First-principles data

Within DFT (PBEsol), a neutral O interstitial in Ba2CoO4 [Pnma] (28-atom cell) (remark: not the ground state) is found to have a calculated energy of the lowest unoccupied state relative to the highest occupied state of 0.129 eV. Within HSEsol, a neutral Si vacancy (site 10 of 13) in GeSi13 [R3m] (42-atom cell) (remark: doubtful) is found to have a calculated energy of the lowest unoccupied state relative to the highest occupied state of 0.000 eV, a net μ_spin per cell of 0.500 μB and a maximum local spin moment of 0.109 μB. F at the O position in nitratine (nitrate of soda) (16.7% F-doped) was studied in HSE06@PBE, where its calculated energy of the lowest unoccupied state relative to the highest occupied state equals 2.768 eV, its net μ_spin per cell equals 1 μB and its maximum local spin moment equals 0.189 μB. Within DFT-LDA, neutral Zn on the As site (8-fold site) in tetragonal KZn4As3 [P4/mmm] (32-atom host supercell) is found to have a calculated energy of the lowest unoccupied state relative to the highest occupied state of 0.000 eV. A neutral vacancy on the As sublattice (site 2 of 4) in triclinic GaAl7As4Sb4 [P1] (32-atom host supercell) was studied in mBJ, where its calculated energy of the lowest unoccupied state relative to the highest occupied state equals 0.000 eV. As at the S position (site 1 of 6) in trigonal HgZnS2 [P3m1] (site fraction 1/18) was studied in DFT-LDA, where its calculated energy of the lowest unoccupied state relative to the highest occupied state equals 0.000 eV. Within GFN1-xTB (tight binding), Ca at the Na position in hexagonal NaMo3Se3 [P6_3/m] (site fraction 1/4) is found to have a calculated energy of the lowest unoccupied state relative to the highest occupied state of 0.000 eV. Within DFT (PBEsol), neutral Hg on the Cd site in tetragonal CdHgTe2 [P-4m2] (32-atom host supercell) is found to have a calculated energy of the lowest unoccupied state relative to the highest occupied state of 0.000 eV.